When Si on Ga's site with added H near the interface of Si3N4 on the polar faces of GaN (5.9 Å into the GaN from interface 1, the Ga face, (0001), of GaN against Si3N4) is calculated with DFT-r2SCAN (remark: one site in one model; not checked against measurements), the binding energy (positive if bound) relative to interstitial H 4.9 Å into the GaN (Fermi level at the CBM of GaN) is 0.18 eV.